Calculated properties

- non-crystalline HfO2 (OH coverage 6.7 nm⁻²) carrying the O-Ru(dmpd)* fragment of O-H* + Ru(dmpd)2 → O-Ru(dmpd)* + Hdmpd, reaction Ru(dmpd)* + H2 → RuH* + Hdmpd, surface cell area 1.19 nm²: rev-vdW-DF2//r2SCAN+rVV10 (remark: not checked against measurements; a structure isn't fully relaxed; one patch of a glass that a learned potential made; the precursor's own reaction is doubtful; the reference surface relaxed to a lower form) reaction energy (from the separated reactants to the separated products) 3.23 eV, desorption energy of the gaseous product 3.37 eV
- bare TiN(100), reaction C4H10N* + H2 → BuNH2 + H* at a full inhibitor layer of butylamine (bound by BuNH2 → C4H10N* + ½ H2; 5.6 per nm²), 1.78 nm² cell, gas at 10 Pa: transition-state theory on r2SCAN+rVV10 (remark: this method missed its lab check on layers' densities and losses; with estimated vibrations) log10 of the net rate per site in s⁻¹, ignoring competing reactions (150 °C) -11.4, log10 of the net rate per site in s⁻¹, ignoring competing reactions (250 °C) -7.6, log10 of the net rate per site in s⁻¹, ignoring competing reactions (350 °C) -5.2, log10 of the net rate per site in s⁻¹, ignoring competing reactions (450 °C) -3.4